* indium phosphide (space group F-43m), ordered substitutional alloy with C occupying 1/8 of the In sites, neutral In7CP8 supercell, space group R3m, uniaxial tension along [111], all other stress components relaxed: r2SCAN meta-GGA (remark: the cell distorts with no load, and only one orientation of that was followed) magnetic moment per 16-atom cell at 12.5% tensile strain 0.85 Bohr magnetons, magnetic moment per 16-atom cell at 15% tensile strain 0.83 Bohr magnetons, magnetic moment per 16-atom cell at 16.7% tensile strain 0.75 Bohr magnetons, magnetic moment per 16-atom cell at 17.5% tensile strain 0.65 Bohr magnetons, magnetic moment per 16-atom cell at 18.1% tensile strain 0.62 Bohr magnetons
* aluminum nitride (space group P63mc), ordered substitutional alloy with Sn occupying 1/8 of the Al sites, wurtzite, neutral Al7SnN8 cell (Cm), pulled along [0001] with lateral and shear stresses relaxed to zero: r2SCAN meta-GGA (remark: the cell distorts with no load, and only one orientation of that was followed) magnetic moment per 16-atom cell at 11.2% tensile strain 0.91 Bohr magnetons, magnetic moment per 16-atom cell at 11.9% tensile strain 0.91 Bohr magnetons, magnetic moment per 16-atom cell at 12.5% tensile strain 0.92 Bohr magnetons
* nickel (space group Fm-3m), pure shear stress on the (111) plane in the [1-10] direction: DFT (PBEsol) μ_tot per 1-atom cell (shear strain γ = 0%) 0.62 Bohr magnetons, μ_tot per 1-atom cell (shear strain γ = 1.4%) 0.62 Bohr magnetons, μ_tot per 1-atom cell (shear strain γ = 3.5%) 0.62 Bohr magnetons, μ_tot per 1-atom cell (shear strain γ = 7%) 0.62 Bohr magnetons, μ_tot per 1-atom cell (shear strain γ = 10.5%) 0.62 Bohr magnetons, μ_tot per 1-atom cell (shear strain γ = 12.2%) 0.61 Bohr magnetons